Calculated properties

Li2Pt3S4 [P2_1/c, monoclinic] was studied in r2SCAN meta-GGA, where its volume equals 16 Å³/atom.
Ag2PtCl2F4 [C2/m] was studied in r2SCAN meta-GGA, where its volume equals 16 Å³/atom.